First-principles data

crystal & symmetry & system & functional & DOS within ~0.2 eV of E_F [states/eV per atom] & spin polarization near E_F [%] & highest spin moment of any atom [μ_B] & ΔE vs. the undeformed cell [meV atom⁻¹] & half-trace of the in-plane stress tensor (compression negative) [GPa] \\
\hline
CuIn₂GeO₆ & P6̄m2, No. 187 & -2.4% (0001) biaxial strain & r²SCAN & 0.084 & -35.25 & 0.773 & 10.44 & -6.080 \\